According to r2SCAN+rVV10 shifted to the HSE06 gap, tetragonal K2PaBr2Cl4 (I4/mmm) has a refractive index at long wavelengths of 1.69, an electronic permittivity of 2.85, a refractive index at 589 nm of 1.71, a birefringence at long wavelengths of 0.018, a birefringence at 589 nm of 0.020 and a Abbe number of 43.